We ran r²SCAN on W at the (11-23)[1-100] symmetric tilt grain boundary in hcp Ru (substituting for Ru 1.2 Å from the boundary plane, one solute atom per 0.83 nm²) (remark: this method missed its lab check) and found that its segregation energy from a substitutional site in bulk Ru (negative if bound) is -0.16 eV.
When H⁻ formation from gaseous SiH(OH)2 by electron-induced ion-pair dissociation, leaving Si(OH)2⁺ is calculated with ωB97M-V//ωB97X-D3(BJ) (remark: not checked against measurements), the thermochemical threshold energy at 0 K is 9.91 eV.
We ran RPBE//rev-vdW-DF2 on the reaction Co(Me-amd)* → Co(CH3NC(CH3)NCH2)* + H* on Co(0001) (Me-amd: N,N'-dimethylacetamidinate) and found that its activation barrier from the adsorbed reactant is 0.69 eV.
We ran a collision-limit estimate on PBE0-D3(BJ) on the gas-phase reaction TiCl3(acac) → TiCl2(acac) + Cl (acac: acetylacetonato) (remark: not checked against measurements) and found that its log10 of an upper bound on the high-pressure rate constant in s⁻¹ (200 °C) is -14.9, its log10 of an upper bound on the high-pressure rate constant in s⁻¹ (300 °C) is -9.4 and its log10 of an upper bound on the high-pressure rate constant in s⁻¹ (400 °C) is -5.5.
We ran PW6B95-D3(BJ)//ωB97X-D3(BJ) on the vapor-phase exchange reaction of WOCl4 with SiH3N(CH3)2 yielding WO(N(CH3)2)Cl3 + SiH3Cl (remark: not checked against measurements) and found that its activation enthalpy at 298 K (from separated reactants, singlet path) is 6.3 kJ/mol.
When an O atom (neighbours Ga at 1.83 Å (which has 4 O), Ga at 1.87 Å (3 O), In at 2.19 Å (5 O); 3.03 Å from the defect) at an O vacancy (charge +1; the missing O was bonded to 1 In, 1 Ga and 1 Zn; nearest metals Ga at 1.9 Å, In at 2.1 Å, Zn at 2.2 Å, Ga at 3.6 Å and Ga at 3.7 Å) in a-InGaZnO4 cooled at a rate of 3 × 10¹² K/s is calculated with LAK on r²SCAN geometries (remark: a learned potential made the glass; this form is never the stable one in HSE06), the net s spin on the atom (in its PAW sphere) is 0.006 electrons and the net p spin on the atom (in its PAW sphere) is 0.052 electrons.
We ran PBE0-D3(BJ)//ωB97X-D3(BJ) on the gas-phase dissociative ionization e⁻ + SiMe3(OMe) → SiMe3 + OCH3⁺ (rearranged) + 2 e⁻ (remark: not checked against measurements) and found that its thermochemical threshold energy at 0 K is 12.10 eV.
When the reaction Sn (second layer) + Si (top layer) → Sn (top layer) + Si (second layer) (direct exchange between the top two layers; the two bonded atoms swap places directly, with no adatom or vacancy to help) on clean Si(001)-2×1, strained by +3.0% in its plane (2.51 nm² cell) is calculated with transition-state theory on RPBE//r²SCAN+rVV10 (remark: not checked against measurements), the log10 of the rate constant of crossing the barrier in s⁻¹ (400 °C) is 4.7, the log10 of the rate constant of crossing the barrier in s⁻¹ (600 °C) is 6.7, the log10 of the rate constant of crossing the barrier in s⁻¹ (800 °C) is 7.9 and the log10 of the rate constant of crossing the barrier in s⁻¹ (1000 °C) is 8.7.